Simulation summary

Within r2SCAN meta-GGA, Ba3CaO4 (Amm2) is found to have a net magnetic moment μ of 0.00 μ_B/atom. Within DFT (PBEsol), V4ZnGa3 (No. 115) is found to have a net magnetic moment μ of 0.00 μ_B/atom. ZrTa2O6 (No. 14) was studied in r2SCAN meta-GGA, where its net magnetic moment μ equals 0.00 μ_B/atom. Mg2IrO4 (No. 33) was studied in r2SCAN meta-GGA, where its net magnetic moment μ equals 0.00 μ_B/atom.